We ran r2SCAN on Pr<sub>2</sub>ThPt<sub>2</sub> (R-3) and found that its density is 11.15 g/cm3, its formation energy with respect to competing phases is 42 meV atom⁻¹ and its electronic DOS g(E<sub>F</sub>) is 0.89 per eV per atom. When CsNb<sub>2</sub>S<sub>4</sub> (Pmm2) is calculated with r2SCAN, the density is 4.26 g/cm3, the formation energy with respect to competing phases is -34 meV atom⁻¹, the E<sub>coh</sub> per atom is 5.08 eV/atom and the electronic DOS g(E<sub>F</sub>) is 0.37 per eV per atom. When WSe<sub>2</sub> (tungsten diselenide) (P-62c) is calculated with optB86b-vdW, the density is 8.80 g/cm3 and the formation energy with respect to competing phases is 14 meV atom⁻¹. Experiment gives WSe2 (P63/mmc) a density of 9.2 g/cm³. We ran r2SCAN on BaSiAs<sub>2</sub> (C2/m) and found that its density is 4.63 g/cm3 and its E<sub>coh</sub> per atom is 3.89 eV/atom.